mBEEF gives Zr3PtNiAgAl3 [P-6] an electronic DOS in a window of about ±0.2 eV centered on the Fermi energy of 0.539 states/eV per atom.
EAM (force field) predicts that Pd5Ag [P4/mmm] has an average volume per atom of 15 Å³ per atom.
LDA gives CuAu-ordered CuInS2 [P-4m2] (+1.6% biaxial strain in the (001) plane) an E_strain of 2.589 meV atom⁻¹ and an average of the two in-plane principal stresses (tension taken as positive) of 1.298 GPa.
r2SCAN predicts that Cd2PtSn [Cmc2_1] (+1% uniaxial strain along [001], other dimensions held) has an electronic DOS in a window of about ±0.2 eV centered on the Fermi energy of 0.330 states/eV per atom, an E_strain of 0.634 meV atom⁻¹ and an axial stress under uniaxial loading (tensile positive) of 1.269 GPa.